First-principles data

When Ge5Si [P-3m1] (ε_biax = -2% in the (0001) plane) is calculated with Tersoff (force field), the lowest zone-center optical phonon frequency (negative if imaginary) is 55.68 cm-1.
When half-Heusler LuPtBi is calculated with PET-OMat-S (machine-learned potential), the lowest zone-center optical phonon frequency (negative if imaginary) is 113.3 cm-1.